Relaxed structures from a DFT study of As on Si's site at the C core of the 90° Shockley partial in SiC (F-43m)

They can include metastable forms and reference structures, such as a clean host or a free molecule. Learned potentials proposed many of the starting structures, and made any amorphous part.

The defect in the dipole's cell (AsC288Si287, charge +1), relaxed in r2SCAN:
576
Lattice="15.0888 -15.1411 0.0158 16.9147 15.1411 -0.0209 0 0 12.3218" pbc="T T T"
Si 17.461 -12.284 0.011
C 12.054 -10.412 0.01
Si 13.839 -9.774 0.009
C 8.443 -7.879 0.017
C 13.824 -7.881 0.006
Si 15.61 -7.252 0.005
C 15.645 -5.363 0.005
C 20.926 -5.382 0.006
Si 22.698 -4.791 0.022
Si 6.601 -4.693 0.011
Si 17.432 -4.734 0.003
C 22.751 -2.902 0.024
C 27.848 -2.924 0
C 6.524 -2.803 0.006
C 17.539 -2.845 0.001
Si 2.877 -2.196 0.011
Si 14.034 -2.196 0.002
C 2.615 -0.309 0.033
C 14.295 -0.313 0.003
Si 0.816 0.322 0.002
Si 6.051 0.361 0.017
C 16.279 2.211 -0.002
C 27.268 2.158 0.008
Si 18.079 2.843 -0.006
Si 29.047 2.838 -0.009
Si 12.824 2.897 0
C 18.154 4.733 0
C 23.549 4.684 0.029
C 12.867 4.764 0.005
Si 25.348 5.339 0.001
Si 14.629 5.375 0.002
Si 19.949 5.356 0.004
C 9.339 7.24 -0.003
C 14.636 7.254 0.006
C 19.967 7.254 0.002
Si 11.103 7.846 0.019
Si 16.401 7.885 -0.001
Si 21.755 7.89 0.006
C 11.081 9.712 0.047
C 16.364 9.774 -0.005
C 21.731 9.79 -0.004
Si 12.828 10.344 0.001
Si 18.129 10.407 -0.008
C 18.03 12.298 -0.015
Si 10.914 0.501 0.138
Si 23.538 2.76 0.062
Si 24.516 -2.334 0.169
C 25.06 -0.502 0.608
C 26.576 -0.537 1.241
Si 8.814 0.505 1.165
C 9.41 -2.731 1.448
C 13.053 -12.933 1.547
Si 14.823 -12.29 1.55
C 14.739 -10.404 1.549
C 20.03 -10.368 1.53
Si 11.134 -9.794 1.549
Si 16.509 -9.769 1.547
C 11.13 -7.883 1.547
C 16.491 -7.884 1.545
C 21.775 -7.884 1.538
Si 18.263 -7.25 1.544
Si 23.545 -7.299 1.55
Si 12.932 -7.249 1.547
C 12.967 -5.351 1.547
C 18.292 -5.369 1.543
C 7.55 -5.296 1.547
Si 20.066 -4.755 1.545
Si 9.368 -4.658 1.508
Si 14.773 -4.727 1.546
C 20.149 -2.87 1.54
C 14.88 -2.836 1.547
Si 26.963 -2.37 1.543
Si 16.696 -2.204 1.539
Si 11.339 -2.15 1.526
C 22.172 -0.383 1.487
C 16.937 -0.317 1.526
Si 18.76 0.311 1.498
Si 30.192 0.322 1.491
C 3.26 2.229 1.533
C 13.648 2.22 1.541
C 18.961 2.2 1.528
C 8.448 2.318 1.466
Si 15.425 2.849 1.54
Si 20.792 2.806 1.533
Si 26.252 2.751 1.531
Si 4.984 2.904 1.516
Si 10.2 2.945 1.524
C 15.496 4.737 1.542
C 20.847 4.71 1.543
C 26.244 4.673 1.539
C 10.219 4.794 1.538
Si 6.697 5.4 1.507
Si 11.989 5.378 1.544
Si 17.275 5.367 1.541
C 17.291 7.259 1.541
C 22.667 7.254 1.549
Si 13.748 7.868 1.547
Si 19.071 7.891 1.54
C 13.714 9.749 1.548
C 19.041 9.787 1.535
Si 15.465 10.388 1.535
Si 20.822 10.431 1.535
C 15.372 12.278 1.522
Si 17.114 12.927 1.522
C 16.888 14.821 1.519
Si 7.544 -7.227 1.559
C 23.54 -5.449 1.559
Si 25.287 -4.85 1.624
C 3.824 -2.813 1.555
Si 21.921 -2.275 1.554
Si 5.611 -2.144 1.568
C 5.335 -0.257 1.613
C 11.757 -0.299 1.589
Si 3.483 0.344 1.564
Si 13.501 0.329 1.559
Si 22.651 5.333 1.566
C 11.989 7.242 1.556
C 25.259 -3.003 1.714
C 24.385 2.107 1.657
Si 23.909 0.233 1.87
C 9.092 -0.276 2.893
Si 8.602 -2.103 3.021
C 29.321 -0.344 3.013
Si 21.337 0.269 3.019
As 27.403 0.272 2.956
Si 7.579 2.946 3.014
C 7.579 4.801 3.042
C 15.715 -12.925 3.089
Si 17.469 -12.284 3.093
C 12.052 -10.414 3.089
C 17.395 -10.402 3.087
Si 13.841 -9.773 3.088
Si 19.151 -9.76 3.081
C 8.442 -7.882 3.096
C 13.824 -7.884 3.086
C 19.131 -7.888 3.083
Si 15.61 -7.253 3.085
Si 20.895 -7.276 3.08
Si 10.237 -7.226 3.084
C 15.646 -5.365 3.084
C 20.903 -5.418 3.085
C 10.257 -5.301 3.071
Si 22.667 -4.85 3.092
Si 12.082 -4.701 3.087
Si 17.432 -4.735 3.083
Si 6.653 -4.635 3.093
C 22.675 -3.022 3.089
C 27.848 -2.898 3.101
C 12.165 -2.804 3.096
C 17.535 -2.847 3.08
C 6.646 -2.668 3.091
Si 2.869 -2.198 3.088
Si 14.025 -2.19 3.09
Si 19.324 -2.224 3.077
C 2.623 -0.307 3.087
C 14.297 -0.307 3.111
C 19.547 -0.335 3.056
Si 0.828 0.325 3.07
Si 10.865 0.347 3.091
Si 16.104 0.324 3.085
C 11.015 2.237 3.06
C 16.286 2.212 3.078
C 21.66 2.157 3.096
C 27.244 2.215 3.067
C 5.822 2.351 3.068
Si 18.086 2.841 3.073
Si 29.062 2.845 3.062
Si 12.79 2.853 3.076
C 12.846 4.735 3.083
C 18.16 4.735 3.078
C 23.546 4.683 3.129
Si 25.347 5.336 3.087
Si 9.342 5.397 3.073
Si 14.618 5.36 3.082
Si 19.955 5.359 3.082
C 14.629 7.244 3.085
C 9.338 7.251 3.082
C 19.977 7.265 3.08
Si 11.107 7.842 3.102
Si 16.397 7.879 3.081
Si 21.771 7.907 3.085
C 11.09 9.698 3.13
C 16.36 9.769 3.076
C 21.762 9.83 3.075
Si 12.827 10.347 3.094
Si 18.126 10.404 3.073
C 18.026 12.296 3.064
Si 14.476 12.888 3.056
Si 6.015 0.501 3.215
Si 23.526 2.763 3.184
Si 24.352 -2.355 3.268
C 23.846 -0.515 3.729
Si 8.107 0.51 4.25
C 22.304 -0.503 4.404
C 8.438 2.32 4.549
C 13.039 -12.935 4.624
Si 14.818 -12.294 4.629
C 14.735 -10.407 4.629
C 20.029 -10.364 4.63
Si 11.151 -9.772 4.633
Si 16.507 -9.771 4.628
C 11.14 -7.87 4.623
C 16.489 -7.886 4.626
C 21.777 -7.881 4.621
Si 18.26 -7.255 4.623
Si 23.546 -7.287 4.638
Si 7.542 -7.228 4.637
Si 12.937 -7.244 4.626
C 12.972 -5.35 4.622
C 18.287 -5.376 4.624
C 23.543 -5.431 4.645
C 7.549 -5.3 4.633
Si 20.06 -4.768 4.623
Si 9.365 -4.661 4.623
Si 14.776 -4.728 4.624
C 20.135 -2.893 4.621
C 3.807 -2.831 4.623
C 14.886 -2.84 4.623
C 9.403 -2.734 4.619
Si 21.904 -2.331 4.612
Si 26.959 -2.303 4.64
Si 16.698 -2.204 4.621
Si 5.576 -2.145 4.628
C 26.719 -0.392 4.577
C 16.94 -0.318 4.621
Si 3.421 0.336 4.646
Si 13.437 0.34 4.647
Si 18.741 0.315 4.603
Si 30.174 0.321 4.595
C 3.254 2.229 4.622
C 13.636 2.222 4.62
C 18.95 2.205 4.617
Si 15.423 2.846 4.617
Si 20.773 2.821 4.621
Si 4.98 2.909 4.62
Si 10.194 2.9 4.598
C 15.493 4.734 4.621
C 20.84 4.721 4.627
C 26.279 4.717 4.623
C 10.215 4.766 4.609
Si 22.644 5.344 4.649
Si 6.699 5.399 4.593
Si 11.983 5.367 4.626
Si 17.274 5.364 4.619
C 11.987 7.234 4.638
C 17.29 7.255 4.62
C 22.664 7.26 4.63
Si 13.747 7.862 4.627
Si 19.07 7.886 4.62
C 13.717 9.741 4.627
C 19.037 9.78 4.613
Si 15.465 10.389 4.617
Si 20.816 10.422 4.614
C 15.371 12.284 4.604
Si 17.115 12.928 4.602
C 16.891 14.824 4.584
Si 25.298 -4.835 4.685
C 25.275 -2.979 4.74
Si 11.296 -2.152 4.651
C 5.163 -0.283 4.682
C 11.576 -0.269 4.694
C 24.554 2.145 4.744
Si 26.323 2.825 4.666
Si 24.959 0.267 4.966
C 7.825 -0.284 5.961
Si 8.32 -2.137 6.093
C 19.635 -0.338 6.102
C 29.361 -0.338 6.128
Si 21.509 0.26 6.05
Si 27.578 0.276 6.106
C 21.689 2.158 6.138
C 5.873 2.256 6.144
Si 7.588 2.933 6.102
C 7.578 4.789 6.128
Si 9.344 5.384 6.148
C 18.03 12.298 6.146
Si 14.474 12.903 6.146
C 15.709 -12.926 6.171
Si 17.461 -12.283 6.173
C 12.055 -10.411 6.172
C 17.395 -10.397 6.168
Si 13.84 -9.773 6.172
Si 19.149 -9.743 6.163
C 8.443 -7.878 6.178
C 13.824 -7.881 6.168
C 19.137 -7.87 6.164
Si 15.61 -7.252 6.167
Si 20.906 -7.256 6.162
Si 10.241 -7.236 6.165
C 15.645 -5.362 6.166
C 20.927 -5.382 6.167
C 10.272 -5.326 6.151
Si 22.698 -4.79 6.184
Si 6.601 -4.693 6.172
Si 12.091 -4.713 6.162
Si 17.432 -4.734 6.164
C 22.752 -2.902 6.184
C 27.848 -2.92 6.17
C 6.524 -2.803 6.167
C 12.195 -2.822 6.161
C 17.539 -2.845 6.161
Si 2.877 -2.196 6.172
Si 14.034 -2.196 6.163
Si 19.336 -2.222 6.153
C 2.615 -0.308 6.193
C 14.295 -0.313 6.164
Si 0.816 0.323 6.169
Si 16.093 0.323 6.152
Si 6.051 0.361 6.178
C 16.279 2.211 6.158
C 27.27 2.162 6.169
C 11.072 2.346 6.153
Si 18.079 2.843 6.155
Si 23.535 2.763 6.232
Si 29.048 2.84 6.16
Si 12.824 2.897 6.16
C 18.154 4.733 6.161
C 23.548 4.685 6.19
C 12.867 4.764 6.166
Si 25.348 5.339 6.17
Si 14.629 5.376 6.163
Si 19.949 5.356 6.166
C 9.34 7.24 6.158
C 14.637 7.254 6.166
C 19.967 7.254 6.163
Si 11.103 7.847 6.181
Si 16.401 7.885 6.161
Si 21.755 7.89 6.168
C 11.081 9.713 6.209
C 16.364 9.774 6.157
C 21.731 9.79 6.157
Si 12.828 10.346 6.168
Si 18.129 10.407 6.154
Si 24.518 -2.329 6.333
Si 10.914 0.501 6.299
C 25.056 -0.501 6.764
Si 8.814 0.505 7.326
C 26.591 -0.496 7.474
C 9.41 -2.731 7.609
C 8.448 2.318 7.626
C 13.053 -12.934 7.708
Si 14.818 -12.292 7.713
C 14.739 -10.405 7.71
C 20.031 -10.367 7.691
Si 11.132 -9.798 7.715
Si 16.508 -9.769 7.709
C 11.13 -7.884 7.708
C 16.491 -7.884 7.706
C 21.776 -7.883 7.699
Si 12.931 -7.25 7.709
Si 18.262 -7.251 7.705
Si 23.546 -7.296 7.711
Si 7.544 -7.227 7.721
C 12.967 -5.351 7.708
C 18.292 -5.369 7.704
C 23.542 -5.447 7.72
C 7.55 -5.296 7.708
Si 20.066 -4.755 7.706
Si 9.368 -4.658 7.669
Si 14.773 -4.728 7.707
C 20.149 -2.87 7.7
C 3.824 -2.813 7.716
C 14.879 -2.836 7.708
Si 21.922 -2.274 7.715
Si 26.964 -2.334 7.717
Si 16.696 -2.204 7.7
Si 5.611 -2.144 7.729
Si 11.339 -2.15 7.687
C 22.172 -0.382 7.65
C 11.757 -0.299 7.75
C 16.937 -0.318 7.687
Si 3.483 0.344 7.725
Si 13.501 0.329 7.719
Si 18.76 0.311 7.659
Si 30.18 0.314 7.678
C 3.26 2.228 7.694
C 13.648 2.22 7.702
C 18.961 2.199 7.689
Si 26.264 2.734 7.72
Si 15.425 2.849 7.701
Si 20.792 2.806 7.695
Si 4.984 2.904 7.677
Si 10.2 2.945 7.685
C 15.496 4.736 7.703
C 20.846 4.71 7.704
C 26.243 4.669 7.701
C 10.22 4.795 7.699
Si 22.651 5.333 7.729
Si 6.697 5.401 7.668
Si 11.989 5.378 7.705
Si 17.275 5.367 7.702
C 11.989 7.242 7.718
C 17.291 7.259 7.702
C 22.667 7.254 7.71
Si 13.748 7.869 7.708
Si 19.071 7.891 7.701
C 13.715 9.748 7.71
C 19.041 9.787 7.696
Si 15.464 10.392 7.698
Si 20.822 10.431 7.696
C 15.371 12.28 7.684
Si 17.112 12.929 7.685
C 16.887 14.822 7.68
Si 25.29 -4.842 7.787
C 5.336 -0.257 7.774
C 24.383 2.108 7.818
C 25.263 -2.995 7.876
Si 23.916 0.233 8.03
C 9.092 -0.276 9.054
Si 27.404 0.267 9.121
C 17.395 -10.402 9.248
Si 13.836 -9.779 9.249
Si 19.151 -9.761 9.242
C 13.824 -7.886 9.247
C 19.132 -7.889 9.244
Si 15.609 -7.254 9.246
Si 20.895 -7.276 9.241
Si 10.237 -7.227 9.245
C 15.646 -5.365 9.245
C 20.903 -5.418 9.246
C 10.257 -5.301 9.232
Si 12.082 -4.701 9.248
Si 17.432 -4.735 9.244
C 17.535 -2.848 9.241
Si 2.868 -2.198 9.249
Si 19.324 -2.224 9.238
Si 8.602 -2.103 9.182
C 2.623 -0.307 9.248
C 19.547 -0.335 9.217
C 29.278 -0.336 9.172
Si 0.826 0.324 9.232
Si 16.104 0.324 9.246
Si 21.338 0.268 9.179
C 11.015 2.237 9.22
C 16.286 2.212 9.239
C 27.244 2.164 9.227
C 5.822 2.351 9.229
Si 18.086 2.841 9.234
Si 29.034 2.824 9.222
Si 7.579 2.946 9.175
Si 12.79 2.853 9.237
C 12.847 4.735 9.244
C 18.159 4.735 9.239
C 7.58 4.801 9.203
Si 25.35 5.333 9.248
Si 9.342 5.397 9.234
Si 14.618 5.36 9.243
Si 19.955 5.359 9.243
C 14.63 7.243 9.246
C 9.338 7.252 9.243
C 19.977 7.265 9.241
Si 16.397 7.88 9.241
Si 21.771 7.907 9.246
C 16.36 9.769 9.237
C 21.762 9.83 9.236
Si 18.125 10.405 9.234
C 18.026 12.295 9.225
Si 14.467 12.914 9.216
C 15.715 -12.926 9.25
Si 17.467 -12.285 9.254
C 12.051 -10.42 9.25
C 8.442 -7.882 9.257
Si 22.668 -4.849 9.253
Si 6.652 -4.635 9.254
C 22.675 -3.021 9.25
C 27.849 -2.905 9.261
C 12.165 -2.804 9.257
C 6.646 -2.668 9.252
Si 14.025 -2.19 9.251
C 14.297 -0.307 9.272
Si 10.865 0.347 9.252
C 21.658 2.157 9.257
Si 23.528 2.761 9.345
C 23.545 4.683 9.29
Si 11.107 7.843 9.263
C 11.091 9.699 9.29
Si 12.827 10.353 9.254
Si 24.353 -2.351 9.428
Si 6.014 0.501 9.376
C 23.844 -0.516 9.893
Si 8.107 0.51 10.411
C 22.305 -0.503 10.564
C 26.73 -0.382 10.699
Si 30.16 0.311 10.727
C 8.438 2.32 10.71
C 16.889 14.824 10.745
C 13.037 -12.938 10.784
Si 14.811 -12.297 10.789
C 14.734 -10.409 10.79
C 20.029 -10.364 10.791
Si 11.15 -9.775 10.789
Si 16.506 -9.773 10.788
C 11.14 -7.871 10.784
C 16.488 -7.887 10.787
C 21.777 -7.881 10.782
Si 18.259 -7.255 10.783
Si 23.546 -7.287 10.798
Si 7.543 -7.228 10.797
Si 12.936 -7.245 10.786
C 12.972 -5.351 10.783
C 18.287 -5.376 10.785
C 23.544 -5.43 10.806
C 7.549 -5.3 10.794
Si 20.059 -4.768 10.784
Si 25.299 -4.831 10.844
Si 9.365 -4.661 10.784
Si 14.776 -4.728 10.784
C 20.135 -2.894 10.782
C 3.807 -2.831 10.784
C 14.886 -2.84 10.784
C 9.403 -2.734 10.78
Si 21.903 -2.33 10.771
Si 26.958 -2.279 10.787
Si 11.296 -2.152 10.812
Si 16.698 -2.204 10.782
Si 5.576 -2.145 10.789
C 5.162 -0.283 10.843
C 16.94 -0.319 10.782
Si 3.42 0.335 10.807
Si 13.437 0.34 10.808
Si 18.741 0.315 10.763
C 3.253 2.229 10.783
C 13.636 2.221 10.782
C 18.949 2.205 10.778
Si 15.422 2.846 10.778
Si 20.773 2.821 10.781
Si 26.335 2.812 10.795
Si 4.979 2.909 10.781
Si 10.194 2.9 10.759
C 15.493 4.734 10.782
C 20.839 4.721 10.788
C 26.279 4.713 10.783
C 10.215 4.766 10.77
Si 22.645 5.344 10.809
Si 6.699 5.399 10.754
Si 11.983 5.367 10.787
Si 17.274 5.364 10.78
C 11.987 7.234 10.799
C 17.29 7.255 10.781
C 22.664 7.26 10.791
Si 13.748 7.862 10.787
Si 19.07 7.886 10.781
C 13.717 9.739 10.786
C 19.037 9.78 10.774
Si 15.464 10.392 10.775
Si 20.816 10.422 10.774
C 15.37 12.285 10.762
Si 17.113 12.93 10.762
C 25.277 -2.975 10.901
C 11.576 -0.269 10.855
C 24.557 2.143 10.902
Si 24.984 0.264 11.108
C 7.825 -0.284 12.122
Si 21.51 0.259 12.207
Si 27.58 0.273 12.206
C 15.709 -12.927 12.332
C 17.394 -10.397 12.329
Si 19.149 -9.743 12.323
C 19.137 -7.87 12.324
Si 20.906 -7.257 12.323
Si 10.241 -7.236 12.325
C 10.272 -5.326 12.312
Si 12.091 -4.713 12.323
C 12.195 -2.822 12.322
Si 19.335 -2.222 12.313
Si 8.32 -2.137 12.254
C 19.635 -0.338 12.263
C 29.361 -0.34 12.286
Si 16.093 0.323 12.313
C 21.69 2.158 12.299
C 5.873 2.256 12.305
C 11.071 2.346 12.314
Si 7.588 2.933 12.263
C 7.578 4.789 12.289
Si 9.344 5.384 12.308
Si 14.473 12.902 12.301
